Computed values

Crystal & Space group & Case & Method & Remark & Result \\
\hline
Ba4Sb2S & I4/mmm & - & r2SCAN+SOC & - & mean electron effective mass 0.31 m_e \\
Zn2SnGeP4 & C2 & C2 order & PBEsol & doubtful & mean electron effective mass 0.09 m_e \\
Zn2AlNSe2 & Cmc21 & - & HSE06 & - & volume 18.0 Å³/atom \\
Ti5Si & R32 & P = 7.5 GPa & r2SCAN & - & change in volume -5.179 % \\
LiLuCl4 & I41/a & - & HSE06 & - & theoretical smallest direct gap 6.307 eV \\
TiMoTaC3 & P3m1 & under uniaxial strain of -3% in the [0001] direction, other dimensions fixed & r2SCAN & - & density of states within about 0.2 eV of the Fermi level 0.376 states/eV per atom; energy relative to the unstrained cell 17.16 meV/atom; uniaxial stress, positive in tension -17.60 GPa \\
Sr3V2O8 & R-3m & +3% (0001) biaxial strain & CHGNet 0.3.0 (machine-learned potential) & - & energy relative to the unstrained cell 6.203 meV/atom; mean in-plane stress, positive in tension 2.069 GPa \\
ordered Y2LiIn0.5Ga0.5 & R-3m & - & PET-OMat-S (machine-learned potential) & - & bulk modulus 48 GPa \\
Mo2CrNiN & P4/mmm & with the lattice vectors of Mo2CrPtN & PBEsol+DMFT & - & largest lasting moment of a d shell in the paramagnet 0.948 μB; largest instantaneous moment of a d shell 2.263 μB; mass enhancement of the quasiparticles 1.625 \\
Nb11Ru & Immm & uniaxial strain ε = +3% along [010] & GFN1-xTB (tight binding) & - & energy relative to the unstrained cell 5.108 meV/atom; uniaxial stress, positive in tension 2.657 GPa \\
HfTaZr & P4/nmm & - & RPA@r2SCAN & doubtful: it includes the strain energy of another functional's geometry & energy relative to the P3m1 structure 26.11 meV/atom \\
In7P2As4Sb & R3m & P = 4 GPa & PBEsol & - & volume 26.6 Å³/atom \\